Computed values

MgCuZn2O4 (No. 6) was studied in LDA, where its total magnetic moment per atom equals 0.10 Bohr magnetons per atom.
Within GGA-PBEsol, D022 VNi3 is found to have an electronic density of states near the Fermi level (within about 0.2 eV) of 0.659 states/eV per atom and an average vF of 2.744 10⁵ m/s.
A sheet of Bi2SSeTe (R3m) (1 layer) was studied in MACE-MPA-0 (machine-learned potential) (remark: doubtful: it includes the strain energy of another functional's geometry), where its E_form equals -0.35 eV/atom.
A neutral Ge vacancy in SnGeO2 (P4/nmm) (32-atom cell, from the pure elements) was studied in r²SCAN (remark: doubtful: it includes the strain energy of another functional's geometry), where its E_f equals 0.67 eV.
Within MACE-MPA-0 (machine-learned potential), BaHg (No. 221) is found to have a volume of 37.1 Å3/atom.
B3As2Sb (Cm) was studied in PBE0@PBE, where its calculated largest energy gap near the Fermi level equals 2.140 eV and its calculated HOMO-LUMO energy gap ΔEHL equals 2.140 eV.
HfTi5Cr2N8 (I4/mmm) was studied in r²SCAN (remark: not the ground state), where its total magnetic moment per atom equals 0.31 Bohr magnetons per atom.
N substituting for O (5-fold site) in Na3SbO4 (P2/c) (6.25% N) was studied in r²SCAN, where its cell parameter a equals 5.789 Å, its unit-cell edge length b equals 6.589 Å, its lattice parameter c equals 5.436 Å, its mean dopant–nearest-neighbour distance equals 2.019 Å and its lattice volume change on a per-atom basis equals 1.128 %.
Within LDA, WMoTeSSe2 (No. 6) (remark: doubtful: it includes the strain energy of another functional's geometry) is found to have a ΔE_mix vs. Pm WMoS2Se2 and Pm WMoTe2Se2 of 10.77 meV atom⁻¹.
The (110) surface of GaAlP2 (I-42d) (9.6 Å film) was studied in GGA-PBE, where its EA equals 4.48 eV.
Within HSE06@PBE, the (110) surface of SiCO4 (No. 20) (4.4 Å thick layer) is found to have an EA of 1.56 eV.
Ba2ZrPbO6 (P4/mmm) was studied in GGA-PBEsol (remark: doubtful), where its harmonic average of the effective mass of holes over crystal directions equals 0.689 m_0.
A neutral Si-on-Ni antisite in RuNiSi2 (P21) (32-atom cell, from the pure elements) was studied in MACE-MPA-0 (machine-learned potential), where its E_f equals 2.13 eV.
As measured, ZnTe (F-43m) has an electron affinity of 3.5 eV (approximate value). The (110) surface of zinc telluride (ZnTe) (4.4 Å thick layer) was studied in HSE06@PBE, where its EA equals 2.81 eV.
When WGe2 (I4/mmm) is measured, a = 3.32, c = 8.192 Å (MoSi2 type, Ge-rich limit of homogeneity range, quenched from 77 kbar synthesis, X-ray powder diffraction). Within GGA-PBE, tungsten digermanide (WGe2) (No. 139) is found to have a cell parameter a of 3.341 Å and a lattice parameter c of 8.288 Å.
A neutral Pt-on-S antisite (next to 3 Sn) in SnPtS2Se2 (P3m1) (24-atom cell, from the pure elements) was studied in PET-MAD-S 1.6 (machine-learned potential) (remark: doubtful: it includes the strain energy of another functional's geometry), where its E_f equals 1.77 eV.
AlGaB2N2As2 (No. 25) was studied in HSE06 (remark: doubtful: it includes the strain energy of another functional's geometry), where its ΔE_mix vs. P-6m2 AlBNAs and P-6m2 GaBNAs equals -1.223 meV atom⁻¹.
The (11-20) surface of aluminum nitride (AlN) (4.7 Å thick layer) was studied in GGA-PBE, where its γ_surf equals 2.31 J/m².
A sheet of SnO was studied in GGA-PBEsol, where its ionization energy equals 5.52 eV.
The (100) surface of GaAl2As3 (No. 44) (4.0 Å thick layer) was studied in GGA-PBEsol, where its ionization energy equals 5.53 eV.
As measured, GaSb (zinc blende, F-43m) has an electron affinity of 4.06 eV. The (10-10) surface of wurtzite GaSb (P63mc) (15.2 Å film) was studied in revPBE, where its EA equals 3.66 eV.
Within GGA-PBEsol, the (11-20) surface of Li4Cl3Br (No. 166) (5.6 Å thick layer) is found to have an ionization energy of 5.83 eV.
Experiment gives bulk ZnO (phase not stated) a band gap of 3.2 eV (probably optical gap). Within PBE0@PBE, the (100) surface of zinc oxide (ZnO) (No. 136) (11.1 Å thick layer) is found to have a calculated energy band gap of 3.55 eV.
The (11-20) surface of Al2PAs (No. 160) (6.0 Å thick layer) was studied in PBE+D3, where its EA equals 5.07 eV.